[HSE06-D3(BJ)//r2SCAN+rVV10] amorphous Al2O3 with 7.2 OH/nm², reaction O-H* + ZnEt2 → O-ZnEt* + C2H6 (ZnEt2 = diethylzinc) at a full inhibitor layer of (dimethylamino)trimethylsilane (bound by SiMe3(NMe2) + H* → SiC3H9* + C2H7N; 2.7 per nm²), 1.11 nm² supercell (remark: not checked against measurements; one patch of a glass that a learned potential made; the slab has a lower form): transition-state level, with the zero of energy at the separated reactants = 0.00 eV, activation barrier relative to the adsorbed state = 0.80 eV, ΔE_TS, inhibited minus uninhibited surface, each at its best site = 0.64 eV, reaction energy with the products still adsorbed, referenced to the separated reactants = -1.63 eV, ΔE, separated reactants → separated products = -1.38 eV
[r2SCAN+rVV10] bare ruthenium(0001), reaction Ru(EtCp)2 → C14H17Ru* + H* (by C-H scission; Ru(EtCp)2 = bis(ethylcyclopentadienyl)ruthenium) at a full inhibitor layer of benzenethiol (bound by PhSH → C6H5S* + ½ H2; 1.9 per nm²), less one molecule per cell,, 1.57 nm² supercell (remark: not checked against measurements; the inhibitors move aside, over an unknown barrier): reaction energy with the products still adsorbed, referenced to the separated reactants = -2.29 eV
[transition-state theory on rev-vdW-DF2//r2SCAN+rVV10] bare copper(111), reaction HfCl4 → HfCl3* + Cl* at a full inhibitor layer of 1,2-ethanedithiol (bound by ethanedithiol → C2H5S2* + ½ H2; 6.1 per nm²), less one molecule per cell,, surface cell area 1.48 nm², p = 10 Pa (remark: not checked against measurements; a surface atom is drawn up, over an unknown barrier; an unconfirmed saddle; the reference layer relaxed to a lower form; with estimated vibrations): log10 of the rate constant from the adsorbed state in s⁻¹ at 250 °C = -5.5
[transition-state theory on optB88-vdW//r2SCAN+rVV10] GaN(0001) with every outermost Ga atom capped, 75% by OH and 25% by H2O, reaction O-H* + Ru(EtCp)2 → O-Ru(EtCp)* + EtCpH (Ru(EtCp)2 = bis(ethylcyclopentadienyl)ruthenium), surface cell area 1.05 nm², p = 10 Pa (remark: r2SCAN+rVV10 missed its lab check on sticking probabilities; a lower path may exist; the polar slab has an unscreened field; the slab has a lower form): log₁₀ of the net reaction rate per surface site (s⁻¹) at 150 °C, side reactions ignored = -17.9, log₁₀ of the net reaction rate per surface site (s⁻¹) at 250 °C, side reactions ignored = -14.8, log₁₀ of the net reaction rate per surface site (s⁻¹) at 350 °C, side reactions ignored = -12.6, log₁₀ of the net reaction rate per surface site (s⁻¹) at 450 °C, side reactions ignored = -11.0
[transition-state theory on rev-vdW-DF2//r2SCAN+rVV10] rutile SnO2(110) terminated by 4.7 terminal and 4.7 bridging OH groups per nm², reaction C3H9OSi* + H* → C3H10OSi at a full inhibitor layer of (dimethylamino)trimethylsilane (bound by SiMe3(NMe2) + H* → SiC3H9* + C2H7N; 2.3 per nm²), 1.29 nm² supercell (remark: r2SCAN+rVV10 missed its lab check on layers' densities and losses; sensitive to the slab's thickness): E_a,des of the gaseous product at 250 °C (Arrhenius) = 1.86 eV, decadic logarithm of the rate constant for release of the gaseous product from the surface in s⁻¹ at 250 °C = 0.9
[transition-state theory on r2SCAN+rVV10] OH-terminated a-WO3 (4.1 OH/nm²) as a model for tungsten native oxide, reaction C2H5O* + H2 → EtOH + H* at a full inhibitor layer of ethanol (bound by EtOH + OH* → C2H5O* + H2O; 3.4 per nm²), surface cell area 1.46 nm², p = 10 Pa (remark: this method missed its lab check on layers' densities and losses; one patch of a glass that a learned potential made; the loss may only thin the layer): log₁₀ of the net reaction rate per surface site (s⁻¹) at 150 °C, side reactions ignored = -20.6, log₁₀ of the net reaction rate per surface site (s⁻¹) at 250 °C, side reactions ignored = -16.2, log₁₀ of the net reaction rate per surface site (s⁻¹) at 350 °C, side reactions ignored = -13.2, log₁₀ of the net reaction rate per surface site (s⁻¹) at 450 °C, side reactions ignored = -11.0
[transition-state theory on rev-vdW-DF2//r2SCAN+rVV10] model of the native oxide film on cobalt, wurtzite CoO(0001) with bridging OH at a surface density of 5.7 nm⁻², reaction O-H* + Ru(EtCp)2 → O-Ru(EtCp)* + EtCpH (Ru(EtCp)2 = bis(ethylcyclopentadienyl)ruthenium) at a full inhibitor layer of 3-hexyne (bound by hexyne + H* → C6H11*; 2.8 per nm²), less one molecule per cell,, surface cell area 1.40 nm², p = 10 Pa (remark: not checked against measurements; this method nearly closes the oxide's gap; with estimated vibrations): log10 of the rate constant from the adsorbed state in s⁻¹ at 250 °C = -12.0
[transition-state theory on ωB97M-V//r2SCAN+rVV10] amorphous HfO2 with 6.7 OH/nm², reaction O-H* + InCp → O-In* + CpH (InCp = (cyclopentadienyl)indium) at a full inhibitor layer of (dimethylamino)trimethylsilane (bound by SiMe3(NMe2) + H* → SiC3H9* + C2H7N; 2.5 per nm²), surface cell area 1.19 nm², p = 10 Pa (remark: not checked against measurements; one patch of a glass that a learned potential made; with estimated vibrations): Arrhenius activation energy E_a with the adsorbed state as initial state, T = 250 °C = 1.28 eV, log10 of the rate constant from the adsorbed state in s⁻¹ at 250 °C = 0.2, log10 of the reverse rate constant in s⁻¹ at 250 °C = 2.3, E_a,des of the gaseous product at 250 °C (Arrhenius) = 0.48 eV, decadic logarithm of the rate constant for release of the gaseous product from the surface in s⁻¹ at 250 °C = 11.3, log10 of the reactive uptake coefficient at 250 °C = -9.6
[transition-state theory on optB88-vdW//r2SCAN+rVV10] silicon (100)-(2×1) surface in which every dimer carries one NH2 group and one hydrogen atom (NH2 always on the same side of the row), HfCl4 adsorbed on a full inhibitor layer of butanethiol (bound by BuSH + NH2* → C4H9S* + NH3; 3.4 per nm²), less one molecule per cell,, surface cell area 1.18 nm², p = 10 Pa (remark: not checked against measurements; with estimated vibrations): log10 of the equilibrium fractional coverage by the intact molecule at 250 °C, ignoring reactions = -0.2
[HSE06-D3(BJ)//r2SCAN+rVV10] amorphous SiO2 with 4.1 OH/nm², MoO2Cl2 adsorbed on a full inhibitor layer of benzoic acid (bound by PhCOOH + OH* → C7H5O2* + H2O; 3.4 per nm²), 1.45 nm² supercell (remark: not checked against measurements; one patch of a glass that a learned potential made; the slab has a lower form): adsorption energy for molecular (undissociated) adsorption, negative if favorable = -0.57 eV
[transition-state theory on optB88-vdW//r2SCAN+rVV10] clean TiN(100), reaction [CH2O3S]H* + RuO4 → [CH2O3S]ORuO2(OH)* at a full inhibitor layer of methanesulfonic acid (bound by MeSO3H → CH3SO3* + ½ H2; 5.6 per nm²), surface cell area 1.78 nm², p = 10 Pa (remark: not checked against measurements; an unconfirmed saddle; its electronic state is in doubt; the adsorbed precursor is ionized, so this holds only at about one per cell; with estimated vibrations): Arrhenius activation energy E_a with the adsorbed state as initial state, T = 250 °C = 1.60 eV, log10 of the rate constant from the adsorbed state in s⁻¹ at 250 °C = -4.6
[optB88-vdW//r2SCAN+rVV10] amorphous-like RuO2 layer on Ru(0001) with 3.8 surface OH per nm² (modelling Ru's native oxide), reaction Hf(NEtMe)4 → C12H31HfN4* + H* (by C-H scission; Hf(NEtMe)4 = tetrakis(ethylmethylamido)hafnium), 1.57 nm² supercell (remark: r2SCAN+rVV10 missed its lab check on barriers; a lower, reacted state exists; a structure isn't fully relaxed; includes a change of the surface's moments; includes a rearrangement of the surface; its electronic state is in doubt; one patch of a glass that a learned potential made): activation barrier relative to the adsorbed state = 0.10 eV
[transition-state theory on optB88-vdW//r2SCAN+rVV10] OH-functionalized 4H-SiC(0001) with one group on each top-layer Si atom, (1-ethyl-1,4-cyclohexadiene)(ethylbenzene)ruthenium adsorbed, surface cell area 0.98 nm², p = 10 Pa (remark: not checked against measurements; crowded by its periodic images; on the hexagonally stacked one of this polytype's two terraces): log10 of the equilibrium fractional coverage by the intact molecule at 250 °C, ignoring reactions = -4.0
[transition-state theory on r2SCAN+rVV10 (no better than guessing on published processes)] model W native-oxide surface (amorphous WO3, 4.1 OH sites/nm²) with respect to amorphous SiO2 (4.1 OH sites/nm²), initial uptake of (2,4-dimethylpentadienyl)(ethylcyclopentadienyl)ruthenium with no inhibitor, precursor partial pressure 10 Pa (remark: this method missed its lab check on sticking probabilities; first steps on ideal surfaces, not a film's selectivity; one patch of a glass that a learned potential made; the limits are for a further step that takes 1 s or no time; the slab has a lower form; this approach missed its lab check on selectivity; uptake on SiO2 is rough): lower limit of log10 of the uptake rate on oxidized W over that on SiO2 at 150 °C = -1.3, upper limit of the common logarithm of the ratio of the uptake rate on oxidized tungsten to that on SiO2 at 150 °C = 6.4
[transition-state theory on r2SCAN+rVV10] hydroxylated monoclinic ZrO2(-111), with 4.5 bridging OH per nm², carrying the product of Ru(chd)(CO)3 → Ru(chd)(CO)2* + CO, H2 adsorbed, 1.33 nm² supercell (remark: not checked against measurements): Arrhenius desorption activation energy of the intact molecule at 250 °C = 0.02 eV, log10 of the desorption prefactor of the molecularly adsorbed species in s⁻¹ at 250 °C = 13.2, log10(k_des/s⁻¹) for molecular desorption at 150 °C = 12.9, log10(k_des/s⁻¹) for molecular desorption at 250 °C = 13.0, log10(k_des/s⁻¹) for molecular desorption at 350 °C = 13.0, log10(k_des/s⁻¹) for molecular desorption at 450 °C = 13.0
[transition-state theory on r2SCAN+rVV10] bare tungsten(110), reaction Mo(MeCp)(CO)2(NO) → O* + C8H7MoNO2* (Mo(MeCp)(CO)2(NO) = dicarbonyl(methylcyclopentadienyl)(nitrosyl)molybdenum) at a full inhibitor layer of aniline (bound by aniline → C6H6N* + ½ H2; 2.7 per nm²), surface cell area 1.48 nm², p = 10 Pa (remark: not checked against measurements; from a constrained structure, not a true saddle; the top is only an upper limit; the top may be a constrained point on the way into the layer; with estimated vibrations): log10 of the forward prefactor in s⁻¹ at 250 °C, with the adsorbed state as the initial state = 8.9
[rev-vdW-DF2//r2SCAN+rVV10] Si0.5Ge0.5(100) with Si–Ge dimers each carrying OH on the Si and H on the Ge, the OH alternating sides along the row, reaction O-H* + Ru(tmm)(CO)3 → O-Ru(CO)3(tmm·H)* (Ru(tmm)(CO)3 = tricarbonyl(trimethylenemethane)ruthenium), 1.22 nm² supercell (remark: not checked against measurements; one random arrangement of the alloy): reaction energy with the products still adsorbed, referenced to the separated reactants = -0.55 eV
[transition-state theory on r2SCAN+rVV10] pristine Si–Co–Si trilayer-terminated CoSi2(111), reaction [C5H14NSi]* + Ru(tmm)(CO)3 → [C5H14NSi]Ru(tmm)(CO)2* + CO (Ru(tmm)(CO)3 = tricarbonyl(trimethylenemethane)ruthenium) at a full inhibitor layer of (dimethylamino)trimethylsilane (bound by SiMe3(NMe2) → SiC5H14N* + H*; 2.7 per nm²), less one molecule per cell,, surface cell area 1.10 nm², p = 10 Pa (remark: not checked against measurements; from a constrained structure, not a true saddle; the final products' energy is unknown; with estimated vibrations): log₁₀ of the net reaction rate per surface site (s⁻¹) at 150 °C, side reactions ignored = -29.9, log₁₀ of the net reaction rate per surface site (s⁻¹) at 250 °C, side reactions ignored = -24.8, log₁₀ of the net reaction rate per surface site (s⁻¹) at 350 °C, side reactions ignored = -21.2
[transition-state theory on r2SCAN+rVV10] Ge(100)-(2×1):H with one H per dimer atom, reaction Ge-H* + SiHCl3 → Ge-SiHCl2* + HCl, surface cell area 1.28 nm², p = 10 Pa (remark: this method missed its lab check on sticking probabilities; with estimated vibrations): log10 of the forward prefactor in s⁻¹ at 250 °C, with the adsorbed state as the initial state = 12.5, log10 of the rate constant from the adsorbed state in s⁻¹ at 250 °C = -3.6
[optB88-vdW//r2SCAN+rVV10] hydroxylated wurtzite ZnO(0001), with 5.6 bridging OH per nm², reaction Ru(dmbd)(CO)3 → Ru(dmbd)(CO)2* + CO (Ru(dmbd)(CO)3 = tricarbonyl(2,3-dimethylbutadiene)ruthenium), 1.08 nm² cell (remark: not checked against measurements; the polar slab has an unscreened field): reaction energy with the products still adsorbed, referenced to the separated reactants = -0.08 eV, ΔE, separated reactants → separated products = 0.19 eV, by-product desorption energy = 0.27 eV
[HSE06-D3(BJ)//r2SCAN+rVV10] β-Si3N4(0001) surface terminated with 6.0 OH nm⁻² and 6.0 NH nm⁻², reaction O-[C4H12NSi]* + MoCl5 → O-MoCl4* + [C4H12NSi]Cl at a full inhibitor layer of bis(dimethylamino)dimethylsilane (bound by SiMe2(NMe2)2 + H* → SiC4H12N* + C2H7N; 2.0 per nm²), 1.50 nm² supercell (remark: not checked against measurements; the slab has a lower form): reaction energy with the products still adsorbed, referenced to the separated reactants = 0.12 eV
[transition-state theory on r2SCAN+rVV10 (no better than guessing on published processes)] clean Ru(0001) against amorphous HfO2 bearing 6.7 F/nm², initial uptake of tricarbonyl(trimethylenemethane)ruthenium with no inhibitor, precursor partial pressure 10 Pa (remark: this method missed its lab check on sticking probabilities; first steps on ideal surfaces, not a film's selectivity; one patch of a glass that a learned potential made; the slab has a lower form; this approach missed its lab check on selectivity; uptake on Ru(0001) may be too high): common logarithm of the uptake-rate ratio Ru(0001)/fluorinated HfO2 at 150 °C = 13.5, common logarithm of the uptake-rate ratio Ru(0001)/fluorinated HfO2 at 250 °C = 11.9, common logarithm of the uptake-rate ratio Ru(0001)/fluorinated HfO2 at 350 °C = 10.8